Relaxed structures from a DFT study of the reaction Al(C2H5)3* → Al(C2H5)2* + C2H5* on Al-terminated RuAl(100) precovered with 11.2 F per nm²

They can include metastable forms and reference structures, such as a clean host or a free molecule. Learned potentials proposed many of the starting structures, and made any amorphous part.

A slab (Al48F12Ru36), relaxed in rev-vdW-DF2 with the first 48 atoms held:
96
Lattice="10.7907 0 0 -4.1503 9.9606 0 0 0 27.5" pbc="T T F"
Al 0 0 6
Al 4.15 0.83 6
Al 8.3 1.66 6
Al 1.66 2.49 6
Al 5.81 3.32 6
Al -0.83 4.15 6
Al 3.32 4.98 6
Al 7.471 5.81 6
Al 0.83 6.64 6
Al 4.98 7.471 6
Al -1.66 8.3 6
Al 2.49 9.131 6
Ru 2.075 0.415 7.496
Ru 6.225 1.245 7.496
Ru -0.415 2.075 7.496
Ru 3.735 2.905 7.496
Ru 7.886 3.735 7.496
Ru 1.245 4.565 7.496
Ru 5.395 5.395 7.496
Ru -1.245 6.225 7.496
Ru 2.905 7.056 7.496
Ru 7.055 7.886 7.496
Ru 0.415 8.716 7.496
Ru 4.565 9.546 7.496
Al 0 0 8.993
Al 4.15 0.83 8.993
Al 8.3 1.66 8.993
Al 1.66 2.49 8.993
Al 5.81 3.32 8.993
Al -0.83 4.15 8.993
Al 3.32 4.98 8.993
Al 7.471 5.81 8.993
Al 0.83 6.64 8.993
Al 4.98 7.471 8.993
Al -1.66 8.3 8.993
Al 2.49 9.131 8.993
Ru 2.075 0.415 10.489
Ru 6.225 1.245 10.489
Ru -0.415 2.075 10.489
Ru 3.735 2.905 10.489
Ru 7.886 3.735 10.489
Ru 1.245 4.565 10.489
Ru 5.395 5.395 10.489
Ru -1.245 6.225 10.489
Ru 2.905 7.056 10.489
Ru 7.055 7.886 10.489
Ru 0.415 8.716 10.489
Ru 4.565 9.546 10.489
Al 3.327 4.991 11.948
Al 6.633 9.95 11.948
Al 4.129 0.844 12.013
Al 8.3 1.661 11.964
Al 1.656 2.493 11.995
Al 5.811 3.318 11.974
Al -0.807 4.135 12.01
Al 7.464 5.814 11.972
Al 0.829 6.641 11.964
Al 4.983 7.469 12.007
Al -1.658 8.302 11.974
Al 2.498 9.126 11.992
Ru 2.002 0.389 13.499
Ru 6.24 1.258 13.483
Ru -0.422 1.997 13.507
Ru 3.731 2.983 13.499
Ru 7.882 3.698 13.477
Ru 1.315 4.602 13.506
Ru 5.354 5.365 13.499
Ru -1.213 6.243 13.477
Ru 2.885 7.019 13.484
Ru 7.067 7.935 13.499
Ru 0.409 8.698 13.481
Ru 4.591 9.578 13.485
Al 7.475 5.806 14.702
Al 4.138 0.839 14.872
Al 1.659 2.491 14.918
Al -0.817 4.142 14.883
Al 2.483 9.134 14.896
Al 4.958 7.486 15.022
Al 8.274 1.687 15.114
Al 5.827 3.263 15.098
Al 0.794 6.656 15.112
Al -1.599 8.308 15.097
Al 3.409 5.103 15.367
Al 6.562 9.832 15.366
F 9.56 1.064 16.302
F 7.062 2.5 16.299
F 4.567 3.905 16.304
F 1.865 5.713 16.3
F 4.303 6.406 16.34
F -0.423 7.46 16.298
F 5.702 8.508 16.339
F -2.678 9.223 16.303
F 4.185 0.804 16.548
F -1.024 4.291 16.548
F 1.614 2.532 16.593
F 2.652 9.011 16.566
